Calculated properties

Within ωB97X-D3(BJ), the gas-phase ligand exchange NiH(tmeda)Cl + BH3 → NiH2(tmeda) + BH2Cl (tmeda: tetramethylethylenediamine) is found to have a Ni-H bond length in the first product (bond formed by the reaction) of 1.46 Å, a Mayer bond order of the new Ni-H bond in the first product of 0.97 and a Hirshfeld partial charge on the Ni atom of the first product of -0.15 e.